Calculated properties

Compound, System, Functional, Remark, Defect level (+1/0) above E_V of a-InGaZnO4 [eV]
a-SiO2/a-InGaZnO4 interface with a nearby oxygen vacancy, 6.4 Å into the amorphous InGaZnO4 from interface 1, HSE06 hybrid DFT, one site in one model; a metastable level; the glass itself may hold the carrier; this method missed its lab check, 2.18